Calculations on RbInO2 (space group R-3m) with DFT-PBEsol yield a calculated direct gap E_g,dir of 2.362 eV. Calculations on ZrTiV2N4 (space group Pmmm) with SevenNet-l3i5 (machine-learned potential) yield a lowest Γ-point phonon frequency excluding acoustic modes (imaginary reported as negative) of -29.96 cm-1.